{"compound": "amorphous In-Ga-Zn-O (In:Ga:Zn = 1:3:2)", "system": "Zn atom (neighbours O at 1.93, 1.94 and 2.05 Å; H at 1.62 Å; nearest metal Ga at 3.11 Å; 1.62 Å from the defect) at an O vacancy holding one H (charge -1; as H on metal; the missing O was bonded to 2 Ga and 1 Zn; nearest metals Ga at 1.5 Å, Ga at 1.7 Å, Zn at 2.3 Å, Ga at 3.2 Å and Ga at 3.3 Å)", "method": "HSE06 ΔSCF on r²SCAN geometries", "remark": "not checked against measurements; a learned potential made the glass; metals trap two of the electrons, and in HSE06 such forms are almost never as stable as charge +1; without the cell's charged background, about 0.2 eV higher per unit of positive charge", "core-level Zn 2p binding-energy shift (relative to its element's mean in the defect-free film) [eV]": -0.28}
{"compound": "amorphous Al2O3 on amorphous InGaZnO4", "system": "Zn atom (bonded to 4 O at 1.97 to 2.03 Å; 1.9 Å from the defect's centre; 4.1 Å into the amorphous InGaZnO4 from the interface) at an O vacancy (charge +2; 3.9 Å into the amorphous InGaZnO4 from the interface) in a stack", "method": "r²SCAN ΔSCF on HSE06 geometries", "remark": "atoms' shifts narrowly missed their lab check; one small model of the interface; includes a wider rearrangement of the stack; an unsure alignment", "core-level Zn 2p binding-energy shift (relative to the mean line inside the amorphous InGaZnO4 without the defect) [eV]": 0.58}